Calculated properties

Compound	Symmetry	Theory	Result	experimental value
CuSe2	No. 12	r2SCAN	formation enthalpy -0.1 eV atom⁻¹	CuSe2 (phase not stated): formation enthalpy = -10.3 kcal/mol (298 K)
BaNiRhP2	I-4m2	r2SCAN	modulus of elasticity in shear 30.4 GPa; Young's modulus (Y) 81.0 GPa; Poisson's coefficient ν 0.33; density 6.21 g/cm^3; inverse volume compressibility 80.2 GPa; universal anisotropic index 1.4	-
Hf2TiAlC	No. 123	r2SCAN	real permittivity ε′ at 633 nm 14; imaginary part of the dielectric function at 633 nm 15	-
Mg2Ga2Se4S	No. 164	r2SCAN+rVV10	number of 4s electrons per gallium atom in filled states 1.0; mean energy of the filled gallium 4s states measured from the valence band edge -7.60 eV; number of 4p electrons per gallium atom in filled states 1.7; number of 4p electrons per selenium atom in filled states 4.7; mean energy of the filled selenium 4p states measured from the valence band edge -2.66 eV; number of 3p electrons per sulfur atom in filled states 5.4	-
Ga2GeBr6Cl2	No. 147	r2SCAN+rVV10	calculated bandgap 3.0 eV	-
C8H12CuN6O6	P-1	r2SCAN+rVV10	formation enthalpy -0.3 eV atom⁻¹	-
CaAgZn5	Pnma	r2SCAN	Fermi-level density of states 0.22 per eV per atom	-
Cs2C2	No. 189	r2SCAN + SOC	spin splitting ΔEVB 0.00 meV; magnitude of the conduction-band spin splitting 0.00 meV	-